Calculated properties

We ran r²SCAN on r²SCAN+rVV10 geometries on a surface Ru atom (bonded to 2 H and 9 Ru, and to N of the adsorbate; 0.1 Å above the adsorbate-free surface's top heavy atom; one of 2 alike) beside reacted NH (turned into NH2 (with H from the slab, on Ru)) on H_fcc/Ru(0001) at θ_H = 1 (at a coverage of 0.99/nm²) (remark: other products may be lower) and found that its Bader charge of Ru (ground state) is 0.30 e and its Bader charge of Ru (with the core hole, counting its charge) is -0.02 e.